Calculated properties

## (100) NbK₂RbO₄ surface (space group I4̄2m), thickness t = 11.8 Å
hybrid DFT (HSE06) results
calculated direct band gap: 4.420 eV

## TaW2Mo5 (space group I4/mmm), neutral Mo-on-W antisite, 32-atom cell
r2SCAN+SOC results
electronic density of states near the Fermi level (within about 0.4 eV): 0.456 states/eV per atom

## (110) Zn₃Cu₂Ag surface (space group P4/mmm), thickness t = 8.0 Å
DFT (r2SCAN) results
⟨d_NN⟩: 2.534 Å
distance between the top and bottom atomic planes of the slab: 6.204 Å
closest atom–atom distance: 2.454 Å

## Zn₂CdMgO₄ (space group Cmmm), neutral V_Cd defect, 32-atom simulation cell, with respect to the elemental phases
BEEF-vdW results
remark: doubtful: it includes the strain energy of another functional's geometry
defect formation energy: 3.15 eV

## (100) AlScGe surface (space group C2/m), thickness t = 12.3 Å
hybrid DFT (HSE06) results
calculated E_gap: 0.00 eV

## InAl2N3 (space group Cm)
DFT-PBEsol results
density: 4.844 g/cc
⟨d_NN⟩: 1.928 Å
a: 12.00 Å
b lattice parameter: 3.235 Å
cell parameter along the c axis: 7.716 Å
lattice parameter β (conventional cell): 105.2 °

## (001) MoTi₄C₄ surface (space group I4/m), thickness t = 8.6 Å
DFT-PBEsol results
calculated E_gap: 0.00 eV

## CdCuBi4S8 (space group C2/m)
DFT-PBEsol results
volume per atom: 22.9 Å³/atom

## lead metasilicate (space group Pm3̄m)
DFT-PBEsol results
G_H: 130.3 GPa
Young's modulus (Voigt–Reuss–Hill average): 326.6 GPa
single-crystal elastic constant C11: 305.7 GPa
single-crystal elastic constant C12: 177.7 GPa
single-crystal elastic constant C44: 208.9 GPa
polycrystalline Poisson's ratio ν (Hill average): 0.253
expt.: PbSiO3 (amorphous): Young's modulus 44.08 GPa

## (100) Al₈Rh surface (space group I4/mmm), thickness t = 8.4 Å
DFT-PBEsol results
work function φ: 4.00 eV

## Sc2HfCu, (110) film, about 9 Å thick (on the ordered crystal's own axes), with Ag for the outermost Cu
HISS results
work function φ: 3.38 eV

## Cd3STe2 (space group P3m1), Bi substituting for S, 1 in 4
PBEsol+SOC results
remark: doubtful
total spin moment m_s of the cell: 0.001 Bohr magnetons
largest on-site spin moment: 0.000 Bohr magnetons

## ZnVMg₆O₈ (space group P4/mmm), neutral v_O defect (next to 5 Mg and 1 V), calculated in a cell of 32 atoms
r2SCAN+D3(BJ)-ATM results
total spin moment m_s of the cell: 6 Bohr magnetons
largest on-site spin moment: 2.355 Bohr magnetons

## ordered Ag₇Sn₀.₅Ge₀.₅ (space group Amm2)
vdW-DF2 results
electronic density of states near the Fermi level (within about 0.4 eV): 0.283 states/eV per atom

## (100) NiK₂Cl₄ surface (space group I4/mmm), thickness t = 11.8 Å
r2SCAN+rVV10 results
largest on-site spin moment: 1.675 Bohr magnetons

## (110) Na₅H₄F surface (space group C2/m), thickness t = 9.5 Å
DFT (r2SCAN) results
surface energy: 0.65 J m⁻²

## La8IrPt5 (space group I-4), Hf substituting for La (next to 3 Pt), 12.5% Hf
MS-B86bl results
electronic density of states near the Fermi level (within about 0.4 eV): 0.775 states/eV per atom

## TiHf₃S₅Se₃ (space group Cm), isolated sheet, number of layers: 1
rVV10 results
⟨d_NN⟩: 2.531 Å
thickness between the outermost atoms: 3.102 Å
a: 7.330 Å
b lattice parameter: 7.331 Å

## Fe4Pt3Ni (space group P4/mmm), (110) surface, 7.5 Å film
DFT (r2SCAN) results
surface energy: 2.29 J m⁻²

## Nb3CAs (space group Cmcm)
DFT (r2SCAN) results
enthalpy of formation: -0.70 eV per atom

## Sn3Te (space group P4/mmm), Pb substituting for Sn (next to 4 Sn and 2 Te), 1 in 24
hybrid DFT (HSE06) results
energy of substitution: -0.04 eV

## (100) Cu₃Sr₂O₅ surface (space group Cmmm), thickness t = 3.9 Å
HISS results
remark: doubtful: it includes the strain energy of another functional's geometry
surface energy: 0.99 J m⁻²

## La2WO6 (space group P21/c), S substituting for O (site 2 of 3), 1 in 24
hybrid DFT (HSE06) results
calculated largest spacing between adjacent energy levels near the Fermi level: 3.668 eV
calculated highest occupied to lowest unoccupied eigenvalue gap: 3.668 eV

## PdTeSe (space group P21/m), (010) surface, 11.7 Å film
HSE12s results
calculated E_gap: 0.00 eV